Simulation summary

r2SCAN+rVV10 gives CdGa2Se4 (Pc) a magnetization M of 0.00 μB per atom.
r2SCAN+rVV10 gives AsS3 (R-3c) a magnetization M of 0.00 μB per atom.
r²SCAN gives As1 Cu5 S7 Si1 (P21) a magnetization M of 0.00 μB per atom.
r2SCAN+rVV10 gives In1 Mg2 O6 Sb1 (R3) a magnetization M of 0.00 μB per atom.